Simulation summary

compound & case & functional & remark & result \\
\hline
germanium-doped Hf$_{0.25}$Zr$_{0.75}$O$_{2}$, monoclinic P21/c polymorph, 6.25% cation-site doping & σ = 0, single SQS configuration, Zr$_{23}$Hf$_{7}$Ge$_{2}$O$_{64}$ & DFT-PBEsol & - & mean static dielectric constant at fixed strain 20.0; smallest principal static relative permittivity, strain-clamped 16.8; second-largest principal static permittivity at constant strain 20.5; maximum principal static dielectric constant, strain-clamped 22.6 \\
amorphous InZnO_x (In/Zn = 1/2) & O atom (bonded to 3 In and 1 Zn at 2.09 to 2.30 Å), no defects, quench #2 & LAK on r²SCAN geometries & such values missed their lab check; a learned potential made the glass & nuclear quadrupole coupling constant C_Q of ¹⁷O -1.91 MHz \\
an isolated pair of neutral Cr and Bi atoms & lowest electronic state found, positive if the Bi end is positive & scalar-relativistic r²SCAN & - & dipole moment with the atoms 0.3 Å apart -2.92 D; dipole moment with the atoms 0.35 Å apart -0.28 D; dipole moment with the atoms 0.4 Å apart 0.95 D; dipole moment with the atoms 0.45 Å apart 0.97 D; dipole moment with the atoms 0.5 Å apart -0.42 D; dipole moment with the atoms 0.6 Å apart 1.12 D \\
single Ru adatom on Ru(0001) with 25% of the surface-layer atoms replaced by Al & - & transition-state theory on RPBE with PBEsol's prefactor & not checked against measurements; functionals disagree on its spin; the added element's arrangement is assumed & hopping rate per path in the easiest direction at 25 °C 36 s⁻¹; hopping rate per path in the easiest direction at 100 °C 5800 s⁻¹; hopping rate per path in the easiest direction at 250 °C 1.9e+06 s⁻¹; hopping rate per path in the easiest direction at 400 °C 4.7e+07 s⁻¹ \\
anatase-type TiO$_{2}$ with Te occupying 4 of the Ti sites in 8 formula units & a single unstressed quasi-random cell & DFT (LDA) & the same calculation in r2SCAN+rVV10 missed its lab check; functionals give different forms of the rutile cell; the anatase cell is partly reconstructed; functionals give different forms of the anatase cell; these methods wrongly put other TiO2 phases below rutile & E − E$_{rutile}$ -20.6 meV per formula unit \\
gas-phase reaction CH2CHCHCCCH2 → CH2CHCCCCH2 + H & - & optB88-vdW//PBE0-D3(BJ) & - & enthalpy of reaction at 298 K 356.8 kJ/mol \\
Si-terminated fluorite NiSi2(111) with one adsorbed F atom per cell & cut with its top layer 0.78 Å above the next (Ni) layer, 151 Å² surface cell & PBEsol + Boltzmann transport & the same calculation in r2SCAN missed its lab check on pure metals & complement of the specularity parameter, 1 - p (0 for specular scattering) 0.526; excess resistivity × film thickness per surface, thick-film limit 14.91 μΩ cm nm; σ$_{diff}$ per defect 4.3 Å²; Δ(ρt) relative to the clean surface, per defect per nm² 1.22 μΩ cm nm \\
P2* → 2 P* on the Si-terminated (10$\bar{1}$2) surface of TaSi$_{2}$ & - & harmonic transition-state theory on RPBE//rev-vdW-DF2 & the surface itself rearranges & log10(k$_{1}$/s⁻¹), forward step, T = 200 °C 7.2; log10(k$_{1}$/s⁻¹), forward step, T = 300 °C 8.2; log10(k$_{1}$/s⁻¹), forward step, T = 400 °C 8.9 \\
uncovered (111) face of copper & C atom (in C6H16NSi; bonded to H, N and 2 C; one of 2 alike) of reacted SiH3(NiPr2) (split into C6H16NSi (on Cu) and H (on Cu)), θ = 1.14 nm⁻² & PBEsol ΔSCF on r²SCAN+rVV10 geometries & its lab check passed, but had no case like this; other products may be lower; the hole is probably overscreened in this small cell; a charge-transfer final state, so the main line may lie higher & C 1s core-level binding energy relative to E$_{F}$ (calibrated against one experimental peak) 286.07 eV \\
amorphous SiO$_{2}$ with 4.1 OH/nm² & tricarbonyl(cycloheptatriene)molybdenum adsorbed, 1.45 nm² supercell & r²SCAN+rVV10 & one patch of a glass that a learned potential made; the slab has a lower form & change in surface dipole moment per simulation cell upon adsorption (positive when its positive end faces outward) 0.48 e Å; vibrational zero-point term in the adsorption energy 0.06 eV; harmonic-limit adsorption entropy at 250 °C, 1 bar -215 J/(mol K) \\
lone Cu adatom on two epitaxial Nb monolayers strained to the in-plane lattice of the underlying W(110) & - & DFT-PBEsol & the same calculation in r2SCAN+rVV10 missed its lab check on metal adatoms; the added element's arrangement is assumed & adatom binding energy relative to the free atom (negative = bound) -3.727 eV \\
Σ31 (7-32)[11-2] symmetric tilt grain boundary in bcc Mo & - & DFT (r2SCAN) & not checked against measurements & work of separation 4.54 J m⁻² \\
InGaZnO$_{4}$ (amorphous, low density, 5.24 g/cm³) & In atom (bonded to 5 O; 3.68 Å from the defect) at an O vacancy (charge 0; the missing O was bonded to 1 Ga and 2 Zn; nearest metals Ga at 1.6 Å, Zn at 1.7 Å, Zn at 2.1 Å, Zn at 2.9 Å and Ga at 3.0 Å) & LAK on r²SCAN geometries & such values missed their lab check, which had only other elements; a learned potential made the glass; includes a lasting rearrangement of the glass & indium-115 quadrupolar coupling C_Q 98 MHz \\
organosilica glass (SiCOH) with Si:CH3 = 3:1 (model composition Si$_{30}$C$_{10}$O$_{55}$H$_{30}$) & one Xe atom, at rest in the lowest-energy site of one cell, centered 3.25 Å from the nearest atom of the pristine glass, shortest contact Xe–H 3.30 Å & r²SCAN+rVV10 & the glass is a bond-switching model & xenon partial charge from Bader analysis 0.02 e; largest single-atom displacement of the glass network 0.08 angstrom; energy cost of deforming the glass 0.00 eV \\
amorphous mixed oxide of indium, gallium and zinc in the atomic proportions 1:3:6 & Zn atom (neighbours O at 1.82, 1.89 and 1.97 Å; nearest metal Ga at 2.81 Å; 2.3 Å from the defect) at an O vacancy (charge +2; the missing O was bonded to 4 Zn; nearest metals Zn at 2.2 Å, Zn at 2.3 Å, Zn at 2.5 Å, Zn at 2.6 Å and Zn at 2.7 Å) & r²SCAN ΔSCF & not checked against measurements; a learned potential made the glass; without the cell's charged background, about 0.2 eV higher per unit of positive charge & ΔE$_{B}$(Zn 2p) with respect to the pristine-film Zn average 1.15 eV \\
gaseous SiH3N(C(CH3)(NCH(CH3)2))(CH(CH3)2) & 10 Pa in 100 Pa of N2 & unimolecular rate theory on PBE0-D3(BJ) & the same calculation in ωB97M-V missed its lab check on main-group rates; faster routes may be missing & log10(k$_{max}$ / s⁻¹) for total one-step unimolecular decomposition at 100 °C, with k$_{max}$ an upper bound -17.0; log10(k$_{max}$ / s⁻¹) for total one-step unimolecular decomposition at 200 °C, with k$_{max}$ an upper bound -10.5; log10(k$_{max}$ / s⁻¹) for total one-step unimolecular decomposition at 300 °C, with k$_{max}$ an upper bound -5.9; log10(k$_{max}$ / s⁻¹) for total one-step unimolecular decomposition at 400 °C, with k$_{max}$ an upper bound -2.4; lower bound on decomposition temperature T$_{dec}$, defined by a total one-step unimolecular rate of 0.01 s⁻¹ 410 °C \\